Computed values

compound; symmetry; system; functional; compression modulus [GPa]
ordered In₀.₂₅Ga₀.₅Al₀.₂₅As; I-4; -; DFT (r2SCAN); 70
MnCu₂Ga; Fm-3m; initialized in the I4/mmm phase; MACE-MPA-0 (machine-learned potential); 113